DFT results

## Al in place of Hf at the 180° domain wall on (010) in polar orthorhombic (Pca21) HfO2, with the tetragonal pattern kept and the polar layers in register, at -2% biaxial strain across the polar axis, charge -1, defect at (0, 0, 0) of the non-polar parent's cell, one defect per 52 Å² of wall
LDA on r²SCAN+rVV10 geometries results
remark: not checked against measurements; uncorrected for its images' field, which can attract the wall
size of its energy difference between the two domains: 0.000 eV

## La_Al at the 180° (10-10) domain wall in wurtzite AlN, the zigzag inversion boundary IDB*, charge 0, one defect per 185 Å² of wall
HSE06 on r²SCAN+rVV10 geometries results
remark: not checked against measurements
size of its energy difference between the two domains: 0.000 eV